Simulation summary

formula & case & method & refractive index at 165 nm on HSE06's bands & birefringence at 165 nm on HSE06's bands \\
\hline
perovskite KMgF$_3$ & wavelength: 165 & HSE06 hybrid DFT & 1.48 & 0.000 \\